Relaxed structures from a DFT study of an ordered monolayer of the alcohol C12H26O (R-OH → RO* + ½ H2, R = dodecyl) on bare NiAl(110)

They can include metastable forms, forms that only their symmetry keeps from distorting, and reference structures, such as a clean host or a free molecule. Many lattices were held, and may come from another functional. Learned potentials proposed many of the starting structures, and made any amorphous part.

A slab (8 Al, 12 C, 25 H, 8 Ni and 1 O atoms), relaxed in rev-vdW-DF2 with the first 8 atoms held:
54
Lattice="5.7149 0 0 0 4.0411 0 0 0 42" pbc="T T F"
Al 1.429 0 1
Al 4.286 0 1
Ni 0 2.021 1
Ni 2.857 2.021 1
Ni 0 0 3.021
Ni 2.857 0 3.021
Al 1.429 2.021 3.021
Al 4.286 2.021 3.021
Al 1.44 0.011 5.027
Al 4.277 0.011 5.029
Ni 2.859 2.026 5.023
Ni 5.713 2.037 5.139
Ni 0.004 0.007 6.864
Ni 2.858 0.011 6.972
Al 1.447 2.036 7.308
Al 4.261 2.037 7.315
O 5.698 1.707 8.606
H 1.736 0.126 9.851
H 4.943 0.376 10.009
C 5.625 1.248 9.98
H 1.944 1.778 10.438
C 1.286 0.89 10.514
H 5.164 2.056 10.584
H 3.116 3.323 11.803
C 1.262 0.386 11.957
H 0.61 3.535 12.032
H 3.309 0.934 12.397
C 2.661 0.039 12.473
H 0.806 1.15 12.618
H 4.536 2.46 13.746
C 2.679 3.562 13.911
H 2.031 2.668 13.99
H 4.73 0.073 14.335
C 4.083 3.219 14.415
H 2.225 0.279 14.58
H 0.248 1.599 15.695
H 3.457 1.809 15.935
C 4.106 2.703 15.854
H 0.442 3.254 16.279
C 5.508 2.361 16.36
H 3.652 3.462 16.522
H 1.663 0.737 17.656
C 5.525 1.848 17.801
H 4.875 0.956 17.88
H 1.862 2.394 18.229
C 1.209 1.505 18.315
H 5.069 2.609 18.464
H 3.091 3.922 19.604
H 0.562 0.118 19.84
C 1.224 1 19.759
C 2.625 0.64 20.255
H 3.286 1.522 20.255
H 0.782 1.769 20.419
H 2.604 0.236 21.279

A slab (8 Al, 12 C, 25 H, 8 Ni and 1 O atoms), relaxed in rev-vdW-DF2 with the first 8 atoms held:
54
Lattice="-2.8575 4.0411 0 -2.8575 -4.0411 0 0 0 42" pbc="T T F"
Ni -2.857 -2.02 1
Al -4.286 0 1
Al -1.429 0 1
Ni -2.857 2.021 1
Al -1.429 -2.021 3.021
Ni -2.857 0 3.021
Ni 0 0 3.021
Al -1.429 2.021 3.021
Al -4.278 -0.013 5.034
Al -1.438 -0.015 5.037
Ni -2.856 2.008 5.013
Ni -2.859 -2.035 5.138
Ni -2.856 3.974 6.915
Ni -2.864 0.056 6.982
Al -4.273 2.006 7.248
Al -1.439 1.995 7.249
O -2.844 -1.677 8.53
H -4.72 -0.378 9.84
C -2.787 -1.305 9.929
H -2.179 -0.383 10.006
H -2.256 -2.109 10.476
C -4.179 -1.086 10.498
H -1.888 2.003 10.456
H -0.44 0.265 11.845
C -4.152 -0.554 11.931
H -3.619 0.418 11.95
H -3.211 2.686 12.544
C -2.695 3.667 12.521
H -3.563 -1.233 12.58
H -1.846 1.027 13.826
H -2.176 -2.827 13.893
C -5.548 0.232 13.923
C -1.231 0.413 14.514
H -1.737 -0.571 14.569
H -4.941 -0.401 14.599
H -3.581 -1.996 15.839
H -3.246 1.836 15.807
C -1.225 1.058 15.899
C -2.621 1.236 16.497
H -3.117 0.247 16.569
H -0.605 0.45 16.586
H -1.77 -1.369 17.812
H -2.112 2.887 17.799
C -2.605 1.897 17.876
C -3.993 2.07 18.492
H -4.489 1.082 18.566
H -1.971 1.301 18.56
H -3.15 -0.545 19.825
H -0.61 -0.33 19.794
C -1.107 -1.315 19.873
C -2.499 -1.144 20.483
H -3.332 2.122 20.55
H -2.989 -2.121 20.63
H -2.455 -0.643 21.462

A slab (8 Al, 12 C, 25 H, 8 Ni and 1 O atoms), relaxed in rev-vdW-DF2 with the first 8 atoms held:
54
Lattice="-2.8575 4.0411 0 -2.8575 -4.0411 0 0 0 42" pbc="T T F"
Ni -2.857 -2.02 1
Al -4.286 0 1
Al -1.429 0 1
Ni -2.857 2.021 1
Al -1.429 -2.021 3.021
Ni -2.857 0 3.021
Ni 0 0 3.021
Al -1.429 2.021 3.021
Ni -2.858 -2.013 4.996
Al -4.285 0.01 5.029
Al -1.43 0.009 5.035
Ni -2.853 2.034 5.152
Ni -2.852 -3.949 6.929
Ni -2.867 -0.076 6.931
Al -1.428 -2.005 7.262
Al -1.435 2.027 7.3
O -2.879 1.96 8.596
H -3.338 0.497 9.995
C -3 1.552 9.979
H -2.048 -1.525 10.072
H -1.997 1.596 10.443
C -1.143 -1.605 10.706
H -0.738 -0.578 10.793
H -4.769 0.846 11.946
C -1.543 -2.158 12.073
H -3.479 -1.204 12.053
H -3.515 1.811 12.735
C -2.627 -1.324 12.752
H -2.246 -0.3 12.938
H -3.523 -2.946 13.863
H -2.203 3.102 14.011
C -3.137 -1.926 14.06
C -4.23 -1.094 14.727
H -2.292 -2.058 14.763
H -3.838 -0.083 14.952
H -2.317 1.309 15.776
H -0.984 -0.728 15.976
C -1.919 2.316 16.007
H -3.946 -1.89 16.719
C -3.008 3.145 16.686
H -5.468 0.111 16.922
H -3.944 1.496 17.725
H -2.619 -0.56 17.966
C -3.545 2.501 17.962
C -1.77 -0.718 18.659
H -2.708 2.329 18.665
H -1.376 0.292 18.884
H -2.674 -2.366 19.724
C -2.279 -1.358 19.951
H -4.223 -0.366 19.99
H -1.428 -1.515 20.637
C -3.355 -0.53 20.65
H -2.967 0.462 20.934
H -3.717 -1.023 21.566

A slab (20 Al, 24 C, 50 H, 20 Ni and 2 O atoms), relaxed in rev-vdW-DF2 with the first 20 atoms held:
116
Lattice="2.8575 8.0821 0 -5.7149 4.0411 0 0 0 42" pbc="T T F"
Ni -2.857 2.021 1
Ni 0 2.021 1
Al -4.286 4.041 1
Al -1.429 4.041 1
Al 1.429 4.041 1
Ni -2.857 6.062 1
Ni 0 6.062 1
Al -1.429 8.082 1
Al 1.429 8.082 1
Ni -2.858 10.103 1
Ni 0 0 3.021
Al -1.429 2.021 3.021
Ni -2.857 4.041 3.021
Ni 0 4.041 3.021
Al -4.286 6.062 3.021
Al -1.429 6.062 3.021
Al 1.429 6.062 3.021
Ni -2.857 8.082 3.021
Ni 0 8.082 3.021
Al -1.429 10.103 3.021
Ni -2.867 2.038 5.008
Ni -0.002 2.046 5.04
Al -4.298 4.044 5.043
Al -1.422 4.047 5.05
Ni -2.845 6.044 4.998
Al -4.281 8.086 5.049
Al -1.427 8.086 5.016
Al 1.427 8.095 5.035
Ni 0.01 6.066 5.161
Ni -2.876 10.106 5.175
Ni -0.033 0.099 6.945
Ni -2.809 8.027 6.924
Ni -0.022 8.114 6.929
Ni 0.019 3.946 6.966
Ni -2.861 4.036 6.958
Al -1.481 2.021 7.203
Al -4.233 6.035 7.158
Al -1.432 6.054 7.292
Al -1.422 10.116 7.263
Al 1.43 6.093 7.411
O -0.022 5.513 8.573
O -2.801 10.334 8.622
H 0.547 3.055 9.565
C -0.146 5.036 9.95
H -3.877 8.249 9.873
C -2.609 10.622 10.035
H -1.192 4.701 10.081
H -1.599 8.742 10.132
H -2.388 11.701 10.14
C 0.831 3.905 10.215
H -0.517 10.133 10.153
H 0.029 5.9 10.618
H 2.159 6.374 10.562
C -1.476 9.756 10.561
H -3.839 5.609 11.093
H -2.723 6.9 11.544
C 0.908 3.42 11.662
C -3.686 6.428 11.825
H -0.195 7.864 11.786
H -0.059 2.978 11.968
C -1.383 9.633 12.081
H 0.751 9.288 12.219
H 1.088 4.272 12.349
C -0.19 8.749 12.454
H -2.316 9.184 12.474
H -2.417 4.104 12.637
H -1.294 10.627 12.559
H -1.438 5.466 13.197
C -3.571 5.841 13.23
C -2.372 4.905 13.402
H 0.982 6.491 13.4
H -4.502 5.294 13.478
H 1.971 7.849 13.945
C -0.156 8.257 13.898
H -3.499 6.662 13.971
C 1.021 7.312 14.144
H -1.104 7.731 14.127
H -1.107 2.554 14.242
H -0.107 9.113 14.597
H -0.157 3.93 14.81
C -2.295 4.278 14.794
C -1.088 3.362 15
H -3.225 3.707 14.988
H -3.524 8.987 14.997
C 1.062 6.71 15.547
H -2.528 10.339 15.546
H -2.277 5.083 15.555
H 0.114 6.171 15.742
H 0.133 1 15.85
C -3.474 9.799 15.752
H 1.108 7.521 16.298
C -1.028 2.743 16.398
H -4.61 6.404 16.412
C 0.165 1.809 16.605
H -1.967 2.186 16.593
H -2.262 7.434 16.614
H -1.284 8.807 17.142
H -0.998 3.551 17.155
C -3.416 9.186 17.151
H 1.361 4.59 17.347
C -2.222 8.256 17.357
H -4.329 3.467 17.461
H -3.381 9.997 17.904
C 0.221 1.192 18.003
H -3.35 4.827 18.05
H -0.722 0.645 18.196
C -4.304 4.292 18.192
H -0.984 5.89 18.247
H 0.259 2.001 18.756
H -0.003 7.266 18.794
C -2.148 7.665 18.765
C -0.954 6.732 18.96
H -3.087 7.12 18.979
H -4.292 3.848 19.2
H -2.101 8.489 19.5
H -0.928 6.309 19.976

A slab (20 Al, 24 C, 50 H, 20 Ni and 2 O atoms), relaxed in rev-vdW-DF2 with the first 20 atoms held:
116
Lattice="2.8575 8.0821 0 -5.7149 4.0411 0 0 0 42" pbc="T T F"
Ni -2.857 2.021 1
Ni 0 2.021 1
Al -4.286 4.041 1
Al -1.429 4.041 1
Al 1.429 4.041 1
Ni -2.857 6.062 1
Ni 0 6.062 1
Al -1.429 8.082 1
Al 1.429 8.082 1
Ni -2.858 10.103 1
Ni 0 0 3.021
Al -1.429 2.021 3.021
Ni -2.857 4.041 3.021
Ni 0 4.041 3.021
Al -4.286 6.062 3.021
Al -1.429 6.062 3.021
Al 1.429 6.062 3.021
Ni -2.857 8.082 3.021
Ni 0 8.082 3.021
Al -1.429 10.103 3.021
Al -4.28 4.041 5.03
Al -1.403 8.073 5.017
Al 1.419 8.076 5.008
Ni -0.007 10.102 5
Ni 0.003 2.036 5.079
Al -1.432 4.042 5.067
Al 1.417 4.034 5.102
Ni 0.013 6.028 5.056
Ni -2.867 6.076 5.086
Ni -2.863 10.096 5.107
Ni -0.025 0.045 6.888
Ni -2.727 7.999 6.913
Ni -2.894 4.01 6.992
Ni 0.025 8.063 6.964
Ni -0.082 4.038 7.068
Al -1.513 1.984 7.151
Al -1.405 6.014 7.188
Al 1.418 6.085 7.227
Al -1.437 10.126 7.235
Al -4.269 6.002 7.261
O -2.912 9.614 8.454
O 0.921 2.934 8.703
H -1.76 7.635 9.617
H -4.112 4.628 9.722
H -0.493 1.901 9.867
C -2.919 9.392 9.901
C 0.496 2.401 9.97
H -0.796 9.047 10.032
H -3.877 8.906 10.149
C -1.739 8.521 10.28
H -3.182 5.954 10.411
H -2.883 10.386 10.387
C -4.167 5.455 10.459
H 0.362 3.245 10.676
H -0.668 6.232 11.221
H -3.29 3.036 11.406
H 0.398 7.556 11.698
C -1.708 8.055 11.733
H -5.342 4.363 11.937
H -2.26 4.359 11.946
C -4.356 4.863 11.854
C -0.562 7.062 11.95
H -2.67 7.573 11.995
C -3.231 3.862 12.142
H -1.599 8.916 12.42
H -4.352 5.665 12.619
H 0.544 4.666 12.807
H 0.738 9.569 13.03
H 1.62 5.987 13.282
C -0.486 6.487 13.362
H -1.094 2.837 13.525
C 0.662 5.492 13.538
C -3.209 3.284 13.554
H -1.444 5.991 13.611
C -2.043 2.315 13.763
H -1.31 10.851 13.77
H -0.374 7.311 14.094
H -3.139 4.108 14.291
H -3.902 7.143 14.415
H 1.981 8.023 14.64
C 0.751 4.912 14.95
H -2.851 8.483 14.885
H 0.157 1.292 15.115
C -3.804 7.976 15.139
C -1.96 1.738 15.174
H -0.202 4.406 15.198
C -0.789 0.773 15.366
H -0.052 9.303 15.419
H 0.849 5.741 15.678
H -1.876 2.567 15.905
H -2.613 5.616 16.043
H -2.474 10.526 16.245
H -1.592 6.98 16.504
C -3.714 7.41 16.557
H -4.294 3.79 16.722
C -2.535 6.458 16.76
H -4.657 6.885 16.804
C 2.163 8.285 16.782
H 1.214 7.772 17.036
C -2.385 11.358 16.972
H -3.636 8.246 17.279
H -0.601 1.035 17.508
H -1.278 4.122 17.684
H -1.172 8.986 17.862
H -0.29 5.511 18.185
C -2.437 5.904 18.182
H -3.012 2.264 18.383
C -1.237 4.978 18.379
H -3.371 5.365 18.426
C -2.292 10.785 18.387
C -1.112 9.831 18.569
H -3.238 10.262 18.628
H -2.376 6.748 18.895
H -2.214 11.617 19.111
H -1.194 4.577 19.403
H -1.076 9.414 19.587

A slab (20 Al, 24 C, 50 H, 20 Ni and 2 O atoms), relaxed in rev-vdW-DF2 with the first 20 atoms held:
116
Lattice="2.8575 8.0821 0 -5.7149 4.0411 0 0 0 42" pbc="T T F"
Ni -2.857 2.021 1
Ni 0 2.021 1
Al -4.286 4.041 1
Al -1.429 4.041 1
Al 1.429 4.041 1
Ni -2.857 6.062 1
Ni 0 6.062 1
Al -1.429 8.082 1
Al 1.429 8.082 1
Ni -2.858 10.103 1
Ni 0 0 3.021
Al -1.429 2.021 3.021
Ni -2.857 4.041 3.021
Ni 0 4.041 3.021
Al -4.286 6.062 3.021
Al -1.429 6.062 3.021
Al 1.429 6.062 3.021
Ni -2.857 8.082 3.021
Ni 0 8.082 3.021
Al -1.429 10.103 3.021
Al -4.277 4.045 5.043
Al -1.446 4.047 5.025
Ni 0.004 6.057 5.013
Al -1.421 8.078 5.043
Al 1.432 8.079 5.02
Ni 0.008 10.091 5.021
Ni 0.001 2.035 5.059
Al 1.425 4.046 5.058
Ni -2.889 6.071 5.137
Ni -2.852 10.101 5.105
Ni -0.003 0.047 6.908
Ni -0.048 4.019 6.938
Ni -2.835 7.983 6.938
Ni -2.859 4.021 6.978
Ni 0.042 8.077 6.959
Al -1.455 2.009 7.209
Al -1.379 6.027 7.172
Al 1.414 6.062 7.23
Al -1.428 10.118 7.231
Al -4.3 6.031 7.544
O -2.885 9.567 8.435
O -4.187 6.268 9.286
H -1.494 7.711 9.534
H -2.967 3.852 9.742
C -2.921 9.246 9.873
H -3.8 8.597 10.026
H -0.78 9.211 10.143
H -5.234 4.716 10.215
C -1.646 8.531 10.262
C -4.352 5.379 10.375
H -3.054 10.202 10.412
C -3.105 4.528 10.611
H -2.223 5.196 10.61
H -0.302 6.343 11.096
H -1.793 2.138 11.325
H -4.568 5.98 11.282
C -1.653 7.93 11.666
H -2.549 7.291 11.784
H 0.5 7.744 11.814
H -4.04 3.073 11.926
C -3.146 3.731 11.911
C -0.393 7.094 11.907
H -0.996 3.537 12.046
C -1.889 2.887 12.137
H -1.734 8.724 12.433
H 0.956 4.775 12.659
H -3.274 4.427 12.765
H -0.513 0.589 12.947
H -1.268 5.738 13.346
C -0.37 6.381 13.256
H 1.782 6.171 13.365
C -1.869 2.187 13.496
C 0.884 5.53 13.467
H 0.281 2.003 13.648
H 0.094 9.62 13.591
C -0.612 1.353 13.743
H -0.45 7.126 14.071
H -1.967 2.947 14.296
H -3.462 7.26 14.269
H -2.105 11.186 14.57
C 0.914 4.83 14.826
H 0.017 4.185 14.924
H -2.65 8.674 14.951
C -0.594 0.671 15.111
C -3.546 8.031 15.061
H -4.158 4.523 15.248
H 1.369 8.108 15.212
C -5.052 3.878 15.358
H 0.827 5.588 15.628
H -0.687 1.439 15.903
H -2.168 5.745 15.902
H -0.823 9.674 16.207
C -3.517 7.355 16.433
H -4.408 6.705 16.54
H -1.363 7.174 16.559
C -2.255 6.528 16.681
C -2.165 11.29 16.732
H -2.869 3.028 16.84
H -3.055 10.641 16.845
C -0.902 10.465 16.978
H -3.61 8.127 17.222
H -5.113 3.983 17.519
H -0.86 4.244 17.541
H 0.515 8.204 17.854
C -2.218 5.873 18.063
H -3.113 5.234 18.184
H -0.051 5.668 18.233
C -0.957 5.042 18.298
C -0.851 9.827 18.366
H -1.54 1.561 18.518
H -1.74 9.183 18.502
C 0.419 9.009 18.601
H -2.297 6.657 18.839
H -0.931 10.62 19.133
H -0.963 4.564 19.29
H 0.427 8.544 19.599
